Calculations on HfTi2N4 in R-3m with r²SCAN yield a volume per atom of 12 Å^3/atom.